DFT results

According to TASK, N on O's site near the interface of amorphous Al2O3 on amorphous InGaZn4O7 (6.4 Å into the amorphous InGaZn4O7 from interface 1, at a site bonded to 1 Ga + 1 In + 2 Zn) (remark: one site in one model; a metastable level in HSE06; the glass itself may hold the carrier; includes a wider rearrangement of the stack; the same calculation in HSE06 missed its lab check) has a transition level above valence band of amorphous InGaZn4O7 (+2/-1) of 0.49 eV and a transition level above valence band of amorphous InGaZn4O7 (+1/0) of 0.71 eV.